Simulation summary

Cd$_{2}$OSe in I$\bar{4}$2d by HSE06 → V/N 21.8 Å³/atom
BaCu in R$\bar{3}$m, neutral oxygen at an interstitial site, 28-atom cell, Ba-rich by optPBE-vdW (remark: doubtful: it includes the strain energy of another functional's geometry) → formation enthalpy -4.86 eV
Ga$_{2}$InP$_{2}$Sb in Imm2 by HSE06 → theoretical band-gap energy 0.88 eV
MoS$_{8}$TaW$_{2}$ in Cm by r2SCAN+D3(BJ) → unit-cell parameter a 25.14 Å, cell length b 3.211 Å, lattice constant c 5.566 Å
Al$_{10}$Co$_{2}$NiTi in I4/mmm by LDA → theoretical band-gap energy 0.00 eV
Ba2In2Bi2P in C2/m, (010) surface, 6.5 Å film by PBEsol → surface energy per unit area 0.64 J/m²
LuCu2O4 in I41/a, Cd substituting for Cu, 1 in 8 by PBEsol+DMFT (remark: doubtful: the cells may differ in a second way, such as a distortion that only some of them made, so their differences needn't come from the stated change) → largest screened d-shell local moment in the paramagnetic phase 0.538 Bohr magnetons
Ge2SnF8 in C2/m, sheet, 1 layer by r2SCAN+rVV10 → theoretical minimum direct band gap 4.107 eV
(001) BBaCuSe$_{3}$ surface in C2/m, 14.1 Å film by PBEsol → ionization potential 4.34 eV
BPSi$_{2}$ in I$\bar{4}$2d by vdW-DF3-opt2 (remark: doubtful: it includes the strain energy of another functional's geometry) → formation energy from the elements -0.18 eV/atom
F$_{6}$Li$_{2}$Ti in P$\bar{3}$1m, neutral lithium monovacancy, 27-atom cell by PBEsol → total magnetic moment per cell 1 Bohr magnetons, max. atomic spin moment m$_{s}$ 0.153 Bohr magnetons
Al8P7As in Amm2, Ga substituting for Al (site 6 of 6), 1 in 16 by PBEsol → substitution energy E$_{sub}$ 0.37 eV